HSE06 (relaxed in HSE06) gives the V_O+H complex in a-InYO with In:Y = 5:1 (remark: a learned potential made the glass; not checked against measurements; leaves out levels buried in the valence band; some of its traps are shallow in r2SCAN, and may ionise in a larger cell) a σ of the occupied KS defect level over sites, charge -1 of 0.27 eV.
DFT (r2SCAN) gives missing oxygen atom in amorphous In-Mg oxide with an In-to-Mg atomic ratio of 5:1 (remark: a learned potential made the glass; probably too shallow; leaves out levels buried in the valence band; some of its traps are shallow in r2SCAN, and may ionise in a larger cell) a σ of the occupied KS defect level over sites, charge 0 of 0.27 eV.